Q: What does r²SCAN give for a S substitutional on O in monoclinic HfO2 (on the O site with 3 Hf neighbours at a mean 2.08 Å, net spin 1 μB at charge +3 and 0 μB at charge +2) (remark: it has rearranged away from the named sites; one charge is never the lowest (negative U); from an extrapolated curve; such values missed their lab check)?
A: The E(q = +3, Req of q = +2) − E(q = +3, Req of q = +3) is 0.95 eV and the mean number of phonons emitted (Huang–Rhys factor) on relaxing in charge state +3 from the charge +2 geometry is 21.

Task: estimate the r²SCAN result for a Rh substitutional on Si in beta-Si3N4 (net spin 1 μB at charge 0 and 2 μB at charge -1) (remark: such values missed their lab check).
Answer: E(q = 0, Req of q = -1) − E(q = 0, Req of q = 0) 0.65 eV, mean number of phonons emitted (Huang–Rhys factor) on relaxing in charge state 0 from the charge -1 geometry 12, effective phonon frequency ħΩ for charge state 0 in the 0/-1 configuration coordinate diagram 41 meV, E(q = -1, Req of q = 0) − E(q = -1, Req of q = -1) 0.67 eV, mean number of phonons emitted (Huang–Rhys factor) on relaxing in charge state -1 from the charge 0 geometry 13 and effective phonon frequency ħΩ for charge state -1 in the 0/-1 configuration coordinate diagram 42 meV

Task: estimate the HISS result for a W substitutional on Si in 4H-SiC (on the quasi-cubic site of Si, net spin 0 μB at charge +2 and 1 μB at charge +1) (remark: such values missed their lab check).
Answer: E(q = +2, Req of q = +1) − E(q = +2, Req of q = +2) 0.38 eV, mean number of phonons emitted (Huang–Rhys factor) on relaxing in charge state +2 from the charge +1 geometry 4.8, effective phonon frequency ħΩ for charge state +2 in the +2/+1 configuration coordinate diagram 70 meV, E(q = +1, Req of q = +2) − E(q = +1, Req of q = +1) 0.37 eV, mean number of phonons emitted (Huang–Rhys factor) on relaxing in charge state +1 from the charge +2 geometry 4.8 and effective phonon frequency ħΩ for charge state +1 in the +2/+1 configuration coordinate diagram 69 meV

Task: estimate the HSE06 result for Pt on Hf's site in HfZrO4 (Pc) (net spin 1 μB at charge -1 and 0 μB at charge -2, in a metastable form at charge -1) (remark: such values missed their lab check).
Answer: E(q = -1, Req of q = -2) − E(q = -1, Req of q = -1) 1.07 eV, mean number of phonons emitted (Huang–Rhys factor) on relaxing in charge state -1 from the charge -2 geometry 29, effective phonon frequency ħΩ for charge state -1 in the -1/-2 configuration coordinate diagram 30 meV, E(q = -2, Req of q = -1) − E(q = -2, Req of q = -2) 1.31 eV, mean number of phonons emitted (Huang–Rhys factor) on relaxing in charge state -2 from the charge -1 geometry 37 and effective phonon frequency ħΩ for charge state -2 in the -1/-2 configuration coordinate diagram 31 meV

Q: What does HISS give for a substitutional As dopant complexed with a monovacancy in diamond cubic Si (net spin 1 μB at charge 0 and 0 μB at charge -1) (remark: the spin is unsure; such values missed their lab check)?
A: The E(q = 0, Req of q = -1) − E(q = 0, Req of q = 0) is 0.43 eV, the mean number of phonons emitted (Huang–Rhys factor) on relaxing in charge state 0 from the charge -1 geometry is 23, the effective phonon frequency ħΩ for charge state 0 in the 0/-1 configuration coordinate diagram is 18 meV, the E(q = -1, Req of q = 0) − E(q = -1, Req of q = -1) is 0.25 eV, the mean number of phonons emitted (Huang–Rhys factor) on relaxing in charge state -1 from the charge 0 geometry is 17 and the effective phonon frequency ħΩ for charge state -1 in the 0/-1 configuration coordinate diagram is 15 meV.

Q: What does DD-r²SCAN give for Ir on Ga's site in InGaZnO4 (P2/m) (with its cations ordered, net spin 0 μB at charge +2 and 1 μB at charge +1) (remark: a lower electronic state was found; such values missed their lab check)?
A: The E(q = +2, Req of q = +1) − E(q = +2, Req of q = +2) is 1.23 eV, the mean number of phonons emitted (Huang–Rhys factor) on relaxing in charge state +2 from the charge +1 geometry is 35, the effective phonon frequency ħΩ for charge state +2 in the +2/+1 configuration coordinate diagram is 31 meV, the E(q = +1, Req of q = +2) − E(q = +1, Req of q = +1) is 1.36 eV, the mean number of phonons emitted (Huang–Rhys factor) on relaxing in charge state +1 from the charge +2 geometry is 37 and the effective phonon frequency ħΩ for charge state +1 in the +2/+1 configuration coordinate diagram is 33 meV.

Q: What does r²SCAN give for Nb on Si's site in α-quartz SiO2 (P3221) (net spin 2 μB at charge -1 and 1 μB at charge -2) (remark: a lower electronic state was found; from an extrapolated curve; such values missed their lab check)?
A: The E(q = -2, Req of q = -1) − E(q = -2, Req of q = -2) is 2.92 eV.

Q: What does DD-r²SCAN give for Mo at an interstitial site in wurtzite GaN (net spin 3 μB at charge +3 and 2 μB at charge +2) (remark: such values missed their lab check)?
A: The E(q = +3, Req of q = +2) − E(q = +3, Req of q = +3) is 0.76 eV, the mean number of phonons emitted (Huang–Rhys factor) on relaxing in charge state +3 from the charge +2 geometry is 21, the effective phonon frequency ħΩ for charge state +3 in the +3/+2 configuration coordinate diagram is 32 meV, the E(q = +2, Req of q = +3) − E(q = +2, Req of q = +2) is 0.73 eV, the mean number of phonons emitted (Huang–Rhys factor) on relaxing in charge state +2 from the charge +3 geometry is 20 and the effective phonon frequency ħΩ for charge state +2 in the +3/+2 configuration coordinate diagram is 32 meV.

Task: estimate the DD-r²SCAN result for interstitial C in zinc-blende SiGe (F-43m) (an ordered alloy, net spin 1 μB at charge +1 and 0 μB at charge 0) (remark: such values missed their lab check).
Answer: E(q = +1, Req of q = 0) − E(q = +1, Req of q = +1) 0.10 eV, mean number of phonons emitted (Huang–Rhys factor) on relaxing in charge state +1 from the charge 0 geometry 4.0, effective phonon frequency ħΩ for charge state +1 in the +1/0 configuration coordinate diagram 26 meV, E(q = 0, Req of q = +1) − E(q = 0, Req of q = 0) 0.11 eV, mean number of phonons emitted (Huang–Rhys factor) on relaxing in charge state 0 from the charge +1 geometry 3.9 and effective phonon frequency ħΩ for charge state 0 in the +1/0 configuration coordinate diagram 28 meV

Task: estimate the HISS result for C at an interstitial site in alpha-Al2O3 (net spin 0 μB at charge +4 and 1 μB at charge +3, in a metastable form at charge +3) (remark: the same atoms are lower as another defect; an unsure charge correction; from an extrapolated curve; such values missed their lab check).
Answer: E(q = +3, Req of q = +4) − E(q = +3, Req of q = +3) 2.06 eV and mean number of phonons emitted (Huang–Rhys factor) on relaxing in charge state +3 from the charge +4 geometry 41

Q: What does r²SCAN give for a S substitutional on O in magnesium oxide MgO (Fm-3m) (net spin 0 μB at charge +2 and 1 μB at charge +1) (remark: the spin is unsure; one charge would lose its carrier to a band; such values missed their lab check)?
A: The E(q = +1, Req of q = +2) − E(q = +1, Req of q = +1) is 3.59 eV.

Task: estimate the HISS result for an Y substitutional on Al complexed with an Al vacancy defect in w-AlN (net spin 1 μB at charge -2 and 0 μB at charge -3, in a metastable form at charge -3) (remark: such values missed their lab check).
Answer: E(q = -2, Req of q = -3) − E(q = -2, Req of q = -2) 1.35 eV, mean number of phonons emitted (Huang–Rhys factor) on relaxing in charge state -2 from the charge -3 geometry 24, effective phonon frequency ħΩ for charge state -2 in the -2/-3 configuration coordinate diagram 51 meV, E(q = -3, Req of q = -2) − E(q = -3, Req of q = -3) 1.04 eV, mean number of phonons emitted (Huang–Rhys factor) on relaxing in charge state -3 from the charge -2 geometry 23 and effective phonon frequency ħΩ for charge state -3 in the -2/-3 configuration coordinate diagram 40 meV